Simulation summary

| compound | space group | case | functional | G [GPa] | E-modulus [GPa] |
|---|---|---|---|---|---|
| cubic Cr1 W3 | No. 223 | - | DFT-PBE | 138 | 357 |
| B2 DyMg | - | - | DFT-PBE | 20 | 51 |
| trigonal Al1 Ni2 O6 Rb1 | No. 162 | - | r2SCAN+rVV10 | 36 | 94 |
| cubic Cu1 Ru1 Zn2 | No. 225 | - | DFT-r2SCAN | 62 | 166 |
| TlC3F | P-3m1 | - | r2SCAN+rVV10 | 40 | 100 |
| Ba2PdPt2B2 | C2/m | - | DFT-r2SCAN | 47 | 123 |
| cubic Ir1 P1 Se1 | No. 198 | - | DFT-r2SCAN | 125 | 306 |
| Pr3Cr4Si6C2 | Cmmm | - | DFT-PBE | 95.9 | 233 |
| hexagonal B6 Hf1 Zr2 | No. 191 | - | DFT-r2SCAN | 242.5 | 548 |
| monoclinic C16 Cl6 Pt1 Rb4 | No. 8 | - | r2SCAN+rVV10 | 36 | 90 |
| UVN2 | Pnma | - | DFT-r2SCAN | 130 | 330 |
| cubic Ga1 Li2 Pt1 | No. 216 | - | DFT-PBE | 32 | 84 |
| tetragonal B1 C4 Ni2 Y3 | No. 107 | spin-restricted | DFT-r2SCAN | 81 | 208 |
| orthorhombic Eu1 N4 P2 | No. 40 | - | DFT-PBE | 84.6 | 210 |
| trigonal Li1 Lu1 P2 Zn1 | No. 156 | - | DFT-r2SCAN | 63 | 150 |
| KCoNiAs2 | I-4m2 | - | DFT-r2SCAN | 28 | 68 |
| tetragonal C1 Co2 Mn2 | No. 123 | - | DFT-r2SCAN | 99 | 243 |
| tetragonal Bi2 Ni1 Y1 | No. 129 | - | DFT-r2SCAN | 16 | 44 |
| hexagonal C1 Ge2 Mo3 Ti3 | No. 189 | - | DFT-r2SCAN | 110 | 279 |
| β-cuprous bromide | - | - | r2SCAN+rVV10 | 11 | 31 |
| rhombohedral IrF3 (iridium(III) fluoride) | No. 167 | - | DFT-PBE | 29 | 74 |
| In7Si8O16Se7 | P-6 | - | r2SCAN+rVV10 | 13 | 32 |
| Ta3AlC2 MAX phase | - | - | DFT-r2SCAN | 170 | 413 |
| monoclinic Cl1 Nb1 O5 W1 | No. 4 | - | r2SCAN+rVV10 | 33 | 81 |
| tetragonal Al5 Co2 La1 Pt1 | No. 107 | - | DFT-r2SCAN | 68 | 171 |
| tetragonal As2 Cu1 Fe1 Sr1 | No. 119 | - | DFT-r2SCAN | 30 | 77 |
| hexagonal Hf1 O2 Zr1 | No. 174 | - | DFT-r2SCAN | 132 | 329 |
| orthorhombic WP2 (tungsten diphosphide) | No. 36 | - | DFT-r2SCAN | 144 | 348 |
| BIBO (BiBO) | - | - | DFT-r2SCAN | 31.7 | 79 |
| tetragonal Ag1 La1 Sb2 | No. 129 | - | DFT-r2SCAN | 31 | 79 |
| orthorhombic Co1 Sc1 Te1 | No. 62 | - | DFT-r2SCAN | 45 | 117 |
| tetragonal Eu1 Rh1 Si3 | No. 107 | - | DFT-r2SCAN | 59.5 | 152 |